Calculated properties

With RPBE, we obtain for N diffusion along the Σ11 symmetric tilt grain boundary of fcc Ag with boundary plane (113) and tilt axis [1-10] (remark: the same calculation in r2SCAN missed its lab check) a N_i migration barrier, [1-10] direction of 0.53 eV and a N_i migration barrier, [33-2] direction of 0.69 eV.